Calculated properties

In experiments on unstrained FeV (Pm-3m), the ordered moment is 0.9 μB (for Fe, ordered alloy, sublattice average, slight atomic disorder, neutron diffraction). According to rSCAN, FeV (Pm$\bar{3}$m) (under biaxial strain of -3% in the (001) plane) (remark: doubtful) has a density of states within about 0.2 eV of the Fermi level of 0.931 states/eV per atom, a mean Fermi velocity of 3.609 10⁵ m/s, a spin polarisation near the Fermi level of 31.94 %, a largest spin moment on one atom of 2.142 μB, an energy relative to the unstrained cell of 16.03 meV/atom and a mean in-plane stress, positive in tension of -8.021 GPa.
At the r²SCAN level, Al2BP3 (P3m1) (-1% biaxial strain in the (0001) plane) shows a volume of 17.3 Å³ per atom.
According to HSE, Hg$_{4}$MgZnSe$_{4}$Te$_{2}$ (C222) has an energy of mixing from Hg2ZnSe2Te and Hg2MgSe2Te in the I-4m2 structure of -0.813 meV/atom.
Experimentally, unstrained KGaSnS4 (cubic, Pa-3) has a density of 3.19 g/cm³ (single crystal, calculated from X-ray cell). At the r²SCAN level, KGaSnS$_{4}$ (I$\bar{4}$) (under biaxial strain of +0.75% in the (001) plane) shows a lattice constant a of 6.825 Å, a lattice constant c of 8.608 Å, a density of 2.947 g/cm³, a mean distance to the nearest neighbour of 2.431 Å, a shortest distance from K to its first shell of neighbours of 3.128 Å and a longest distance from K to its first shell of neighbours of 3.128 Å.